hydroxylated wurtzite ZnO(0001), with 5.6 bridging OH per nm², Si atom (in Cl3Si; bonded to 3 Cl, and to O of the surface) of reacted SiCl4 (split into Cl3Si (on O) and Cl (on Zn)), coverage 0.92 per nm²
functional: r²SCAN on r²SCAN+rVV10 geometries
remark: the slab has an unscreened polarization field; other products may be lower
ground-state Bader charge of Si: 2.98 e
QTAIM charge of Si in the presence of the core hole, including the hole's charge: 2.62 e
ΔN_Bader of the adsorbate (core-hole state minus ground state, overestimates charge transfer): 0.33

bare NiSi(010), in the setting Pnma, whose b is the shortest axis, surface Si atom (bonded to 4 Ni and Si, and to O of the adsorbate; 0.1 Å above the adsorbate-free surface's top heavy atom) beside intact adsorbed SOCl2, coverage 0.89 per nm²
functional: r²SCAN on r²SCAN+rVV10 geometries
remark: the thin slab distorts; the surface is metastable, as it has a lower form; at best metastable, as a reacted form is lower
ground-state Bader charge of Si: 0.93 e
QTAIM charge of Si in the presence of the core hole, including the hole's charge: 0.26 e

amorphous SiO2 after drying, with 1.4 free OH/nm² and exposed, strained Si centers, surface Si atom (bonded to 3 O, and to C of the adsorbate; 1.4 Å below the adsorbate-free surface's top heavy atom) beside reacted InMe3 (split into C2H6In (on O) and CH3 (on Si)), at a coverage of 0.69/nm²
functional: r²SCAN on r²SCAN+rVV10 geometries
remark: one small patch, and a learned potential made the glass; the surface is metastable, as it has a lower form; other products may be lower
ground-state Bader charge of Si: 3.13 e
QTAIM charge of Si in the presence of the core hole, including the hole's charge: 3.04 e

adsorbate-free CoSi2(111) cut to expose an intact Si-Co-Si sandwich layer, Si atom (bonded to 2 H and 2 N) of intact adsorbed SiH2(NHtBu)2, at a coverage of 0.91/nm²
functional: r²SCAN on r²SCAN+rVV10 geometries
remark: at best metastable, as a reacted form is lower
ground-state Bader charge of Si: 2.81 e
QTAIM charge of Si in the presence of the core hole, including the hole's charge: 2.22 e
ΔN_Bader of the adsorbate (core-hole state minus ground state, overestimates charge transfer): 0.43